Crystal, System, Functional, Remark, Result
gaseous Mn(CO)3⁻, anion of: tricarbonylmanganese, ωB97M-V//ωB97X-D3(BJ), a ground state's spin is unsure; spin-contaminated, 2S+1 (ground state) 3
gaseous SiMe(NC4H8), name: methyl(pyrrolidino)silicon, ωB97M-V//ωB97X-D3(BJ), -, 2S+1 (ground state) 1
gaseous Cr(acac)2⁺, cation of: bis(acetylacetonato)chromium, ωB97M-V//ωB97X-D3(BJ), -, 2S+1 (ground state) 4
gaseous MnOBr⁻, anion of: bromooxomanganese, ωB97M-V//ωB97X-D3(BJ), -, 2S+1 (ground state) 6
gaseous CH2, name: methylene, ωB97M-V//ωB97X-D3(BJ), -, 2S+1 (ground state) 3
gaseous VBr⁺, cation of: vanadium monobromide, ωB97M-V//ωB97X-D3(BJ), -, 2S+1 (ground state) 4
gaseous VCp⁺, cation of: (cyclopentadienyl)vanadium, ωB97M-V//ωB97X-D3(BJ), -, 2S+1 (ground state) 4
gaseous B(OH2), name: aquaboron, ωB97M-V//ωB97X-D3(BJ), the neutral has a lower form, 2S+1 (ground state) 2
gaseous CoCl2(py), name: dichloro(pyridine)cobalt, ωB97M-V//ωB97X-D3(BJ), -, 2S+1 (ground state) 4
gaseous Co(OAc)⁻, "rearranged, anion of: (acetato)cobalt", ωB97M-V//ωB97X-D3(BJ), -, 2S+1 (ground state) 4
gaseous Ru(iPr-fmd)3, "iPr-fmd: N,N'-diisopropylformamidinato", ωB97M-V//PBE0-D3(BJ), -, ground-state 2S+1 2
gaseous HfCp(NMe2)2⁺, cation of: (cyclopentadienyl)bis(dimethylamido)hafnium, ωB97M-V//ωB97X-D3(BJ), -, 2S+1 (ground state) 1
gaseous IrF(CO)2, name: dicarbonylfluoroiridium, ωB97M-V//ωB97X-D3(BJ), -, 2S+1 (ground state) 1
gaseous CrI3⁺, "rearranged, cation of: chromium triiodide", ωB97M-V//ωB97X-D3(BJ), -, 2S+1 (ground state) 5
gaseous Fe(guan)3, "guan: N,N'-diisopropyl-2-dimethylamidoguanidinato", ωB97M-V//PBE0-D3(BJ), a ground state's spin is unsure, ground-state 2S+1 6
gaseous Ga(NEt2), -, ωB97M-V//PBE0-D3(BJ), -, ground-state 2S+1 1
gaseous GaHI⁺, cation of: hydridoiodogallium, ωB97M-V//ωB97X-D3(BJ), -, 2S+1 (ground state) 1
gaseous LuMe2⁺, cation of: dimethyllutetium, ωB97M-V//ωB97X-D3(BJ), -, 2S+1 (ground state) 1
gaseous MnBr3, -, ωB97M-V//PBE0-D3(BJ), -, ground-state 2S+1 5
gaseous Os(OH)4⁻, anion of: tetrahydroxoosmium, ωB97M-V//ωB97X-D3(BJ), -, 2S+1 (ground state) 4
gaseous ReF4, -, ωB97M-V//PBE0-D3(BJ), -, ground-state 2S+1 4
gaseous AsO⁻, anion of: arsenic monoxide, ωB97M-V//ωB97X-D3(BJ), -, 2S+1 (ground state) 3
gaseous RhOCl, name: chlorooxorhodium, ωB97M-V//ωB97X-D3(BJ), -, 2S+1 (ground state) 3
gaseous PtBr2⁺, cation of: platinum dibromide, ωB97M-V//ωB97X-D3(BJ), a ground state's spin is unsure, 2S+1 (ground state) 2